Calculations on SrCaSi2N4 in P-1 with r²SCAN yield a crystal density of 3.74 g/cm3, a formation energy with respect to competing phases of 14 meV atom⁻¹ and an atomisation energy per atom of 5.45 eV/atom. With r2SCAN+U, we obtain for RbCuCoF7 in P21, No. 4 a crystal density of 4.17 g/cm3 and a formation energy with respect to competing phases of 7 meV atom⁻¹. With r²SCAN, we obtain for Na5GaO4 in Pmmn, No. 59 a crystal density of 2.96 g/cm3, a formation energy with respect to competing phases of -1 meV atom⁻¹ and an atomisation energy per atom of 3.66 eV/atom. When Na5GaO4 (orthorhombic, Pbca) is measured, the density is 3.04 g/cm³. With r2SCAN+D4, we obtain for CN2S2Cl2 in P-1 a crystal density of 2.08 g/cm3. Calculations on GdHfB8 in Cmmm, No. 65 with r²SCAN yield a crystal density of 7.22 g/cm3, a formation energy with respect to competing phases of 186 meV atom⁻¹, an atomisation energy per atom of 6.47 eV/atom and a density of states at the Fermi energy of 0.15 per eV per atom. Calculations on ThSi2-type barium digermanide with r²SCAN yield a crystal density of 5.54 g/cm3, a formation energy with respect to competing phases of 50 meV atom⁻¹ and a density of states at the Fermi energy of 0.36 per eV per atom. As measured, it has a density of 5.6 g/cm³ (alpha-ThSi2 type, high-pressure phase, measured density). Calculations on Li5Cu(CN)6 in P31m, No. 157 with r²SCAN yield a crystal density of 1.78 g/cm3 and an atomisation energy per atom of 5.06 eV/atom. Calculations on Pu3Ru2Tl in P4/mmm, No. 123 with GGA-PBE yield a crystal density of 14.34 g/cm3, a formation energy with respect to competing phases of 7 meV atom⁻¹, an atomisation energy per atom of 4.38 eV/atom and a density of states at the Fermi energy of 2.68 per eV per atom. With r²SCAN, we obtain for IrPSe in Pca21, No. 29 a crystal density of 10.10 g/cm3, a formation energy with respect to competing phases of -137 meV atom⁻¹ and an atomisation energy per atom of 5.10 eV/atom. When IrPSe (pyrite-type derivative) is measured, the density is 10.3 g/cm³ (298 K, ordered, X-ray density). Calculations on Mn2ScMoO6 in R3, No. 146 with r2SCAN+U yield a crystal density of 5.04 g/cm3. Calculations on Ba2CrNpO6 in P4/mbm, No. 127 with r²SCAN yield a crystal density of 7.64 g/cm3 and an atomisation energy per atom of 5.96 eV/atom. With r²SCAN, we obtain for LaPtP in P-6m2, No. 187 a crystal density of 9.52 g/cm3, a formation energy with respect to competing phases of 5 meV atom⁻¹, an atomisation energy per atom of 5.88 eV/atom and a density of states at the Fermi energy of 0.40 per eV per atom. With r²SCAN, we obtain for ScV2H7 in Cmcm, No. 63 a crystal density of 3.86 g/cm3, a formation energy with respect to competing phases of 53 meV atom⁻¹, an atomisation energy per atom of 3.33 eV/atom and a density of states at the Fermi energy of 0.22 per eV per atom. Calculations on GeIrTe in P21/c, No. 14 with GGA-PBE yield a crystal density of 10.50 g/cm3, a formation energy with respect to competing phases of -121 meV atom⁻¹ and an atomisation energy per atom of 4.89 eV/atom. Calculations on Na2CdZnSb2 in Pmc21, No. 26 with GGA-PBE yield a crystal density of 4.98 g/cm3, a formation energy with respect to competing phases of 5 meV atom⁻¹ and an atomisation energy per atom of 1.89 eV/atom. With r²SCAN, we obtain for sodium molybdate in I-42d, No. 122 a crystal density of 2.92 g/cm3, a formation energy with respect to competing phases of 45 meV atom⁻¹ and an atomisation energy per atom of 4.93 eV/atom. Experiment gives Na2MoO4 (cubic, H1_1 type, Fd-3m) a density of 3.6 g/cm³.